| formula | symmetry | case | method | remark | result |
|---|---|---|---|---|---|
| A-La2O3 | - | V_O–Ge_La complex, charge 0, spin 1/2, on the O site with 4 La at a mean 2.39 Å, about Cs symmetry, nucleus: La with 6 O at 2.36 to 2.56 Å, 3.97 Å from the atom with the most spin, mean of 2 alike | r²SCAN on HSE06 geometries | this charge is never the stable one | integrated spin magnetization in the atom's Voronoi volume 0.032 electrons |
| zircon-type HfO4Si | - | Ti_Hf–Si_Hf complex, charge -1, spin 1/2, about Cs symmetry, nucleus: Si with 5 O at 1.69 to 1.94 Å and 1 Si at 2.55 Å, part of the defect, 3.31 Å from the atom with the most spin | PBEsol on HSE06 geometries | - | integrated spin magnetization in the atom's Voronoi volume 0.003 electrons |
| corundum (Al2O3) | - | Ta_i defect, charge +1, spin 1, about S6 symmetry, nucleus: O with 4 Al at 1.84 to 1.98 Å, 4.29 Å from the atom with the most spin, mean of 6 alike | r²SCAN on HSE06 geometries | - | integrated spin magnetization in the atom's Voronoi volume 0.002 electrons |
| C | Fd-3m | Mg on C's site next to N on C's site, charge +1, spin 1, about C3v symmetry, nucleus: C with 4 C at 1.52 to 1.55 Å, 2.31 Å from the atom with the most spin, mean of 3 alike | r²SCAN on HSE06 geometries | - | integrated spin magnetization in the atom's Voronoi volume 0.037 electrons |
| diamond-cubic Ge | Fd-3m | interstitial C, at the measured lattice, charge +1, spin 1/2, about C2v symmetry, nucleus: Ge with 4 Ge at 2.43 to 2.45 Å, 5.54 Å from the atom with the most spin, mean of 4 alike | PBEsol on HSE06 geometries | - | integrated spin magnetization in the atom's Voronoi volume 0.012 electrons |
| 4H-CSi | - | Nb_Si defect, 4H polytype, charge -1, spin 1, on the quasi-cubic site of Si, about C3v symmetry, nucleus: Si with 4 C at 1.84 to 1.92 Å, 2.9 Å from the atom with the most spin, mean of 3 alike | r²SCAN on HSE06 geometries | - | integrated spin magnetization in the atom's Voronoi volume 0.037 electrons |
| α-quartz O2Si | - | Cd_Si defect, charge +2, spin 2, about C2 symmetry, nucleus: Si with 4 O at 1.60 to 1.63 Å, 3.59 Å from the atom with the most spin, mean of 2 alike | r²SCAN on HSE06 geometries | a lower, rearranged state exists; the ground state is unsure | integrated spin magnetization in the atom's Voronoi volume -0.001 electrons |
| beta-N4Si3 | - | Ge_Si–C_Si complex, charge +1, spin 1/2, about C1 symmetry, nucleus: Si with 4 N at 1.72 to 1.74 Å, 3.34 Å from the atom with the most spin | DFT-HSE06 | - | integrated spin magnetization in the atom's Voronoi volume 0.001 electrons; d-orbital spin population in the atom's PAW sphere 0.001 electrons |
| wurtzite AlN | P6_3mc | Ti_Al defect, charge -1, spin 1, about C3v symmetry, nucleus: Ti with 4 N at 2.07 to 2.22 Å, part of the defect and with the most spin | r²SCAN on HSE06 geometries | - | integrated spin magnetization in the atom's Voronoi volume 1.548 electrons |
| HfO4Zr | Pc | V_Zr–W_Hf complex, polar orthorhombic phase, Hf and Zr in alternate (001) planes, charge -1, spin 1/2, about C1 symmetry, nucleus: Hf with 7 O at 2.01 to 2.29 Å, 2.12 Å from the atom with the most spin | DFT-HSE06 | this charge is never the stable one | integrated spin magnetization in the atom's Voronoi volume -0.010 electrons; site-projected net spin of s character (PAW sphere) -0.001 electrons; d-orbital spin population in the atom's PAW sphere -0.009 electrons |
| monoclinic HfO2 | P2_1/c | Cu_i–N_O complex, charge -1, spin 1/2, on the O site with 4 Hf at a mean 2.20 Å, about C1 symmetry, nucleus: Cu with 3 O at 1.97 to 2.24 Å, 1 N at 2.11 Å and 6 Hf at 2.63 to 2.82 Å, part of the defect and with the most spin | DFT-HSE06 | this charge is never the stable one | integrated spin magnetization in the atom's Voronoi volume 0.262 electrons; site-projected net spin of s character (PAW sphere) 0.062 electrons; p-projected spin magnetization within the atom's PAW sphere 0.037 electrons; d-orbital spin population in the atom's PAW sphere 0.007 electrons |
| ZB AsGa | - | Pt_i defect, charge +1, spin 1/2, about C1 symmetry, nucleus: As with 4 Ga at 2.45 to 2.46 Å, 3.77 Å from the atom with the most spin | DFT-HSE06 | - | integrated spin magnetization in the atom's Voronoi volume 0.017 electrons; site-projected net spin of s character (PAW sphere) 0.001 electrons; p-projected spin magnetization within the atom's PAW sphere 0.009 electrons |
| β-Ga2O3 | C2/m | Zr_Ga–Fe_Ga complex, charge +1, spin 5/2, on the Ga site with 6 O at a mean 2.00 Å and the Ga site with 6 O at a mean 2.00 Å, about C1 symmetry, nucleus: Zr with 6 O at 2.01 to 2.17 Å, part of the defect, 3.13 Å from the atom with the most spin | DFT-HSE06 | - | integrated spin magnetization in the atom's Voronoi volume 0.001 electrons; site-projected net spin of s character (PAW sphere) 0.001 electrons |
| cubic O3Y2 | Ia-3 | N_O–Al_Y complex, charge 0, spin 1/2, on the Y site with 6 O at a mean 2.28 Å, about C1 symmetry, nucleus: Y with 5 O at 2.17 to 2.36 Å and 1 N at 2.56 Å, 2.56 Å from the atom with the most spin | r²SCAN on HSE06 geometries | - | integrated spin magnetization in the atom's Voronoi volume 0.021 electrons |
| zincblende InP | F-43m | P_In defect, charge +1, spin 1/2, about C3v symmetry, nucleus: In with 4 P at 2.54 to 2.65 Å, 4.8 Å from the atom with the most spin, mean of 6 alike | DD-PBE0 on HSE06 geometries | its structure isn't quite that of the measured centre | integrated spin magnetization in the atom's Voronoi volume 0.001 electrons |
| α-GaN | - | N_i–Sc_Ga complex, charge +2, spin 1/2, about Cs symmetry, nucleus: Ga with 4 N at 1.92 to 1.97 Å, 4.68 Å from the atom with the most spin, mean of 2 alike | DD-PBE0 on HSE06 geometries | - | integrated spin magnetization in the atom's Voronoi volume 0.002 electrons |
| diamond cubic Si | - | S_Si–Au_Si complex, charge 0, spin 1/2, about Cs symmetry, nucleus: Au with 3 Si at 2.35 to 2.38 Å and 1 S at 2.77 Å, part of the defect and with the most spin | DD-PBE0 on HSE06 geometries | - | integrated spin magnetization in the atom's Voronoi volume 0.193 electrons |
| rocksalt MgO | - | Ti_Mg–Sc_Mg complex, charge 0, spin 3/2, about C2v symmetry, nucleus: Sc with 6 O at 2.12 to 2.22 Å, part of the defect, 2.71 Å from the atom with the most spin | DD-PBE0 on HSE06 geometries | - | integrated spin magnetization in the atom's Voronoi volume 0.463 electrons |
| monoclinic ZrO2 | P21/c | F on O's site next to La on Zr's site, charge +1, spin 1/2, on the O site with 3 Zr at a mean 2.09 Å, about C1 symmetry, nucleus: F with 2 Zr at 2.10 to 2.25 Å and 1 La at 2.32 Å, part of the defect, 3.11 Å from the atom with the most spin | DFT-HSE06 | a lower, rearranged state exists | integrated spin magnetization in the atom's Voronoi volume 0.000 electrons |
| zinc-blende GaP | F-43m | Si on Ga's site next to a vacancy of P, charge +1, spin 1/2, about Cs symmetry, nucleus: Si with 3 P at 2.29 Å, part of the defect and with the most spin | DD-PBE0 on HSE06 geometries | this charge is never the stable one | integrated spin magnetization in the atom's Voronoi volume 0.355 electrons |